First-principles data

At the r2SCAN+rVV10 level, a surface Ti atom (bonded to 8 Si, and to P of the adsorbate; level with the adsorbate-free surface's top heavy atom) beside intact adsorbed PH3 on bare C54-TiSi2(001) (coverage 0.64 per nm²) (remark: the thin slab distorts; the surface is metastable, as it has a lower form; at best metastable, as a reacted form is lower) shows a d_min(Ti–Si) of 2.54 angstrom, a longest Ti–Si bond of 2.88 angstrom and a Ti–P(ads) bond length of 2.58 angstrom.